Calculated properties

the reaction CH3NH2* → CH3NH* + H* on Si-terminated TaSi2(10-12) was studied in rev-vdW-DF2, where its N-H bond length in the transition state (breaking bond) equals 1.58 Å, its imaginary frequency of the transition state (magnitude, rigid slab) equals 1034 cm^-1, its Q_ads^TS (Bader, net) equals -0.69 e and its zero-point energy correction to the forward activation energy equals -0.23 eV.